Within ωB97M-V/C-PCM//B3LYP-D4, the wet-etch step in which aqueous HF₂⁻ and NH₄⁺ together break the Si-O bond of the SiO₂ model Si(OH)₃-OSiH₃ (3 extra explicit H2O, [preassociated etchant] = 1 M, associative mechanism) (remark: this method missed its lab check; in ωB97M-V/SMD it lies below a neighboring minimum, so is no barrier from that side) is found to have a Gibbs free energy of the second transition state (H transfer) relative to the separated reactants at 25 °C of 32.1 kJ/mol.

An O atom (bonded to 1 In and 2 Ga at 1.82 to 2.09 Å) in amorphous InGaZnO₄ cooled from the melt at 270 K/ps (sample 6, generated by quenching, no defect introduced) was studied in LAK on r2SCAN geometries (remark: such values missed their lab check; a learned potential made the glass), where its NQCC C_Q for ¹⁷O equals 4.87 MHz.

The removal of one surface atom as H2O(g) on rearranged form of bare β-Ga2O3(010), after adsorbing 2.9 HCl per nm² (1.37 nm² cell) was studied in HSE06//r2SCAN+rVV10 (remark: not checked against measurements; an upper bound), where its E_removal (easiest site found, any ligands from the surface) equals 1.99 eV.

The etch step *Al + *NH2 + HF(g) + H2O(g) → *Al-F + H2O(g) + NH3(g) (HF turning NH2 into NH3, with H2O as the proton's relay) on AlN(0001), with NH2 on three in four of the top Al atoms and NH3 on the rest (1.00 nm² cell) was studied in rev-vdW-DF2//r2SCAN+rVV10 (remark: not checked against measurements; includes a rearrangement after desorption; the polar slab has an unscreened field), where its ΔE for desorbing both volatile reaction products equals -2.00 eV.

The recoil ejection of SiH from the surface of α-cristobalite SiO2(101) with 4.9 Si-H per nm² (single trajectory, recoil energy 23.13 eV, whole SiH group kicked along the outward surface normal, 3 Si–O bonds to the surface, group's Si atom 1.35 Å below the topmost atom, 1.63 nm² cell, 0 K) was studied in r2SCAN molecular dynamics, where its magnetisation integrated within the SiH group's atomic spheres at t = 55.09 fs equals 0.01 μB, its magnetisation integrated within the SiH group's atomic spheres at t = 69.96 fs equals 0.16 μB and its magnetisation integrated within the SiH group's atomic spheres at t = 86.58 fs equals 0.21 μB.

Within RPBE//rev-vdW-DF2, the reaction Ti(CH3CH(CH3)O)(NH2)* → Ti(CH3CH(CH3)O)(NH)* + H* on N/Ti-terminated TiN(100) (remark: this method puts whole depositions too far uphill) is found to have a Δ_rE for separately adsorbed species of 0.68 eV.

Within rev-vdW-DF2, the reaction NO* → N* + O* on Mo/N-terminated β-Mo2N(001) is found to have a transition-state N–O bond length for the bond being broken of 1.79 Å, an abs(ν_imag) at the TS, rigid slab of 427 1/cm, a net Bader charge on the adsorbate in the activated complex of -1.52 e and a zero-point energy correction to the forward activation energy of -0.05 eV.

Within HSE06, B on C's site next to a vacancy of C in 4H-SiC [P63mc] (4H polytype, charge 0, spin 1/2, on the quasi-cubic site of C and the quasi-cubic site of C, about C1 symmetry, nucleus: C with 4 Si at 1.87 to 1.88 Å, 4.87 Å from the atom with the most spin) is found to have a ¹³C hyperfine tensor eigenvalue with the smallest absolute value of 17.8 MHz, an A(¹³C) principal value (second largest in magnitude) of 18.3 MHz, an A(¹³C) principal value (largest in magnitude) of 28.6 MHz and a core-polarization contribution to the ¹³C isotropic hyperfine coupling constant of -3.16 MHz.

an O vacancy at the 180° domain wall on (010) in polar orthorhombic (Pca2₁) HfO₂ (with the tetragonal pattern kept and the polar layers in register, at -1% biaxial strain across the polar axis, charge +2, defect at (0.25, 0.75, 0.25) of the non-polar parent's cell, 3-fold O site, one defect per 53 Å² of wall) was studied in r2SCAN on r2SCAN+rVV10 geometries (remark: not checked against measurements; the wall slides freely from some places; the wall is held partway through a step, so it depends on the defects' spacing; uncorrected for its images' field, which can attract the wall), where its binding energy between defect and domain wall, E_b > 0 for attraction equals 0.571 eV.

the (111) planar fault of intrinsic type in a random face-centered cubic Al₀.₉₁₇Zn₀.₀₈₃ alloy (without solute segregation) was studied in r2SCAN (remark: this method missed its lab check), where its stacking fault energy equals 187 mJ/m².

Within HSE06 ΔSCF on r2SCAN+rVV10 geometries, an O atom (bonded to 2 Ge of the surface) of reacted O2 (split into 2 × O (on Ge)) on bare Ge(100) p(2×2) surface with tilted dimers (coverage = 0.78/nm2) (remark: other products may be lower) is found to have an E_B(O 1s) (adsorbate-free surface E_vac = 0, calibrated to one experimental line) of 534.47 eV.

The reaction HfCl4 → HfCl3* + Cl* (dissociative adsorption) on clean Co(0001) (0.84 nm² surface cell) was studied in RPBE//r2SCAN+rVV10 (remark: r2SCAN+rVV10 missed its lab check on barriers), where its activation barrier relative to the adsorbed state equals -0.06 eV, its ΔE‡ measured from the infinitely separated reactants equals 0.05 eV, its barrier for the reverse reaction equals 0.18 eV and its effective energy barrier (largest climb from any state to any later state on the path) equals 0.11 eV.

Within r2SCAN+rVV10, one HCl molecule in hydrogenated amorphous silicon carbonitride (SiCN:H) with 21% H (modelled as Si46N32C26H28) (remark: not checked against measurements; the glass is a bond-switching model; for the intact gas, which may also react with the glass; may be too low, as a cell with no path isn't counted; in some cells counted from a lower form of the glass) is found to have a barrier to diffusion (highest point of the easiest path through the glass, relative to the lowest site, median from one cell) of 1.48 eV and a barrier to diffusion with zero-point energy (highest point of the easiest path through the glass, relative to the lowest site, median from one cell) of 1.48 eV.

Within HSE06 on r2SCAN geometries, a Ga atom (with a share of the trapped electrons; neighbours O at 1.86, 1.94 and 1.95 Å; nearest metal Ga at 2.53 Å; 1.42 Å from the defect) at an O vacancy holding one H (charge -1; as H on metal; the missing O was bonded to 3 Ga; nearest metals Ga at 1.4 Å, Ga at 1.6 Å, Ga at 2.2 Å, Ga at 3.4 Å and Zn at 3.4 Å) in non-crystalline Ga-Zn oxide of metal composition Ga:Zn = 2:1 (remark: such values missed their lab check; a learned potential made the glass; metals trap two of the electrons, and in HSE06 such forms are almost never as stable as charge +1) is found to have a C_Q (e²qQ/h) of ⁷¹Ga of -25.0 MHz and an asymmetry η_Q of the quadrupole coupling tensor of 0.59.

Within r2SCAN+rVV10, a 4-atom Ir cluster on Ta(110) (lowest flat-lying form) is found to have a d_min(Ir-Ir) in the cluster of 2.76 Å, a d_min(Ta_surf) of 2.46 Å, a cluster charge by Bader (QTAIM) partitioning of -4.04 e, a Hirshfeld-partitioned net spin moment on the supported cluster of 0.0 μB and an adhesion energy of the cluster to the support, without cluster relaxation energy (positive = attractive) of 26.57 eV.

Within optB88-vdW//rev-vdW-DF2, the (100) surface of CoSi [P213] (outer planes as cut: Co/Si/CoSi/Co at depths of 0.0/0.1/0.9/2.2 Å) (remark: not checked against measurements) is found to have a WF of 4.79 eV. Measurements on CoSi (P213) find a work function of 4.87 eV (polycrystal).

Within HSE06-D3(BJ)//r2SCAN+rVV10, an inhibitor layer of octylphosphonic acid (bound by OctPO3H2 → OctPO3H2*) on amorphous Al₂O₃ surface bearing 7.2 OH groups per nm² (1.11 nm² supercell) (remark: r2SCAN+rVV10 missed its lab check on layers' densities and losses; one patch of a glass that a learned potential made; some protons have moved; the slab has a lower form) is found to have a reaction energy per added molecule from 0 to 0.9 per nm² of -2.70 eV, a reaction energy per added molecule from 0.9 to 1.8 per nm² of -2.67 eV, a reaction energy per added molecule from 1.8 to 2.7 per nm² of -1.94 eV, a reaction energy per added molecule from 2.7 to 3.6 per nm² of -2.44 eV, a reaction energy per added molecule from 3.6 to 4.5 per nm² of -1.86 eV and a reaction energy per added molecule from 4.5 to 5.4 per nm² of -0.35 eV.

Within ωB97M-V/SMD//B3LYP-D4 with 12 explicit outer waters, the aqueous [TiO(HPO₄)(H₂O)₄] complex (octahedral, singlet, ligand bound by 1 phosphoryl O, protonated at phosphoryl O; ligand, in any protonation state: phosphate) is found to have a total outer-water charge (IAO) of 0.17 e.

Within B3LYP-D4/C-PCM, the second transition state in the aqueous cleavage of the Si-N bond of Si(NH2)2-NH in the ring Si(NH2)2NH(SiH2NH)2 (a cluster model of silicon nitride) by water (3 further explicit waters, in pure water, associative path; at this point: H transfer) is found to have a Si–N distance to the leaving group of 1.928 Å and an imaginary frequency magnitude of 979 1/cm.

Rh₂LaB₂C [I4/mmm] (r2SCAN lattice parameters and atomic positions) was studied in HSE06, where its G/A (ballistic) across (001) equals 0.436 ×10¹⁵ S/m², its G/A (ballistic) across (100) equals 0.544 ×10¹⁵ S/m², its G/A (ballistic) across (110) equals 0.538 ×10¹⁵ S/m², its G/A (ballistic) across (101) equals 0.525 ×10¹⁵ S/m² and its G/A (ballistic) across (111) equals 0.532 ×10¹⁵ S/m².

the loss of one H atom from adsorbed CH₃C(CH₃)N to the Mo(321) surface, leaving CH₃C(CH₂)N* and H* was studied in r2SCAN+rVV10//rev-vdW-DF2 (remark: the same calculation in rev-vdW-DF2 missed its lab check), where its forward activation barrier from the adsorbed reactant equals 0.06 eV.

CCHCHC(C)CHC adsorbed on Ir(111) was studied in r2SCAN+rVV10//rev-vdW-DF2 (remark: the same calculation in rev-vdW-DF2 missed its lab check), where its ΔE_f [CH₄(g)/H₂(g) reference] equals 7.87 eV.

Within HISS, a Si dangling bond (backed by three Si, a centre of the Pb family) near the interface of SiO₂ on strained Si₀.₇₅Ge₀.₂₅(110), lattice-matched in-plane to Si (0.7 Å into the Si0.75Ge0.25 from interface 2, total charge 0, reaction: Si-H → bare Si + H in a nearby bond) (remark: one path at one site in one model; the same calculation in HSE06 missed its lab check) is found to have an E_a (forward) of 3.04 eV, a reverse energy barrier of 0.83 eV and a ΔE = E_final − E_initial of 2.21 eV.

The reaction O-H* + RuCpEt(CO)2 → O-Ru(C5H5)(CO)2* + C2H6 (RuCpEt(CO)2 = dicarbonyl(cyclopentadienyl)(ethyl)ruthenium) on Cu₂O(100) with 5.6 bridging OH/nm² (model of native copper oxide) (1.43 nm² supercell) was studied in HSE06-D3(BJ)//r2SCAN+rVV10 (remark: r2SCAN+rVV10 missed its lab check on barriers), where its activation energy from the adsorbed state equals 2.11 eV and its transition-state level, with the zero of energy at the separated reactants equals 1.18 eV.